We ran HSE06 on Ra₂LaPaO₆ in Fm3̄m, no. 225 and found that its calculated bandgap is 4.89 eV. When Na3Tl(PO4)2 in C2/m is calculated with DD-r²SCANH with spin-orbit coupling, the calculated bandgap is 5.46 eV. We ran HSE06 on SrInAlAs₂ in P3̄m1, no. 164 and found that its calculated bandgap is 0.46 eV. When BaB₂O₄ in C2/c, no. 15 is calculated with r2SCAN, the calculated bandgap is 5.20 eV. In experiments on BaB2O4 (β, R3c), the band gap is 6.2 eV. When In₂HfCl₆ in P2₁/c, no. 14 is calculated with HSE06, the calculated bandgap is 3.91 eV. When La₂Pt₃Ge₅ in P4/nmm, no. 129 is calculated with r2SCAN, the calculated bandgap is 0.00 eV. When TlAuS₂ in C2/c, no. 15 is calculated with HSE06, the calculated bandgap is 1.35 eV. When Li₂ZnB₂O₅ in P2₁, no. 4 is calculated with HSE06, the calculated bandgap is 6.47 eV. When Tl2Te3 in C2/c is calculated with HSEsol, the calculated bandgap is 0.79 eV. As measured, it has a band gap of 0.7 eV. We ran DD-r²SCANH with spin-orbit coupling on anti-Ruddlesden–Popper Ba₄As₂O and found that its calculated bandgap is 1.43 eV. We ran HSE06 on PrMgIrSn in F4̄3m, no. 216 (remark: 4f levels left out) and found that its calculated bandgap is 0.79 eV. When LiMgSi₃N₅ in P2₁, no. 4 is calculated with PBE, the calculated bandgap is 3.67 eV. When Cs₂CdIBr₃ in I4mm, no. 107 is calculated with r²SCAN+rVV10, the calculated bandgap is 2.75 eV. When Rb₂PdP₂ in Cmcm, no. 63 is calculated with r2SCAN, the calculated bandgap is 1.26 eV. We ran G0W0 with spin-orbit coupling on ordered Hg₀.₅Zn₀.₅F₂ in I4₁/a, no. 88 and found that its calculated bandgap is 4.88 eV. We ran HSE06 on Tl2SnTe2 in P-3m1 and found that its calculated bandgap is 0.00 eV. When RbK₂Cu₃P₂ in R3̄m, no. 166 is calculated with HSE06, the calculated bandgap is 2.08 eV. When Cs₂Pt in Pnma, no. 62 is calculated with HSE06, the calculated bandgap is 2.47 eV. We ran PBE on Sc₃Ni₃As₂P in P6̄2m, no. 189 and found that its calculated bandgap is 0.00 eV. When CuGaBr4 in P-42c is calculated with HSE06, the calculated bandgap is 3.31 eV. We ran HSE06 on LaBiTe₃ in R3̄m, no. 166 and found that its calculated bandgap is 1.05 eV. We ran HSE06 on TlLaO₂ in R3̄m, no. 166 and found that its calculated bandgap is 2.84 eV. When ZrO2 in P42/nmc is calculated with HSE06, the calculated bandgap is 5.74 eV. When ZrO2 (P42/nmc) is measured, the band gap is 5.8 eV (tetragonal). We ran HSE06 on Pb₂PaO₄I in P4/mmm, no. 123 and found that its calculated bandgap is 2.91 eV. When LiTiIrSn in F4̄3m, no. 216 (start: r²SCAN) is calculated with GW (G0W0@r²SCAN), the calculated bandgap is 1.39 eV. We ran HSE06 on AgNbF₆ in P4₂/mcm, no. 132 and found that its calculated bandgap is 4.72 eV. When CsRbPdI₆ in F4̄3m, no. 216 is calculated with HSEsol, the calculated bandgap is 0.58 eV. When AgBaN in P4₂/mmc, no. 131 is calculated with HSE06, the calculated bandgap is 0.25 eV. When Zr2Ga7Ge in Imm2 (no spin) is calculated with PBE, the calculated bandgap is 0.00 eV. When CsCaBi in P4/nmm, no. 129 is calculated with HSE06, the calculated bandgap is 1.55 eV. We ran HSE06 on Ba2SbCl in Pnma and found that its calculated bandgap is 1.65 eV. We ran r2SCAN on BaNiO2 in Fdd2 and found that its calculated bandgap is 1.35 eV.